Computed values

compound & space group & case & theory & remark & result \\
\hline
C15 Bi₂K & - & +2.4% (001) biaxial strain & PBE+D3(BJ) & doubtful & DOS near E_F (about ±0.2 eV) 0.596 states/eV per atom \\
Al₂LaPbO₆ & R32, no. 155 & - & GGA-PBEsol & - & DOS near E_F (about ±0.2 eV) 0.240 states/eV per atom \\
MnP-type NiSi & Pnma, no. 62 & -1% (001) biaxial strain & GGA-PBEsol & - & DOS near E_F (about ±0.2 eV) 0.251 states/eV per atom; energy difference ΔE with respect to the unstrained lattice 2.621 meV/atom; average in-plane normal stress (+ tensile, − compressive) -3.490 GPa \\
Zr2CN & R-3m & +1.5% biaxial strain in the (0001) plane, other dimensions held & GGA-PBE & - & DOS near E_F (about ±0.2 eV) 0.259 states/eV per atom; average v_F 7.989 10⁵ m/s \\
EuPbTi2O6 & P4/mmm & - & GGA-PBEsol & doubtful & DOS near E_F (about ±0.2 eV) 0.643 states/eV per atom; spin polarisation in the vicinity of the Fermi level 70.21 % \\
δ-WN & - & -2.25% (0001) biaxial strain & r²SCAN & - & DOS near E_F (about ±0.2 eV) 0.489 states/eV per atom; average v_F 7.504 10⁵ m/s; energy difference ΔE with respect to the unstrained lattice 20.99 meV/atom; average in-plane normal stress (+ tensile, − compressive) -16.13 GPa \\
B19 CdAu & - & - & TPSS & - & DOS near E_F (about ±0.2 eV) 0.299 states/eV per atom; average v_F 11.64 10⁵ m/s \\
Al₂NiRh & P4/mmm, no. 123 & +2.4% uniaxial strain parallel to [001] & GGA-PBEsol & - & DOS near E_F (about ±0.2 eV) 0.403 states/eV per atom; average v_F 4.857 10⁵ m/s; energy difference ΔE with respect to the unstrained lattice 2.411 meV/atom; uniaxial tensile stress (negative in compression) 2.478 GPa \\
NbRe3 & Cmmm & - & LDA+SOC & - & DOS near E_F (about ±0.2 eV) 1.029 states/eV per atom; average v_F 4.782 10⁵ m/s \\
CuTe & - & two-dimensional (2D) nanosheet, isotropic in-plane strain of +0.5% & PBE+D3 & - & DOS near E_F (about ±0.2 eV) 0.328 states/eV per atom \\
In₂Ni₃Cu & P6̄m2, no. 187 & - & GGA-PBE & - & DOS near E_F (about ±0.2 eV) 0.523 states/eV per atom \\
Zn₂PH & P6̄m2, no. 187 & P = 6 GPa & AM05 & - & DOS near E_F (about ±0.2 eV) 0.062 states/eV per atom \\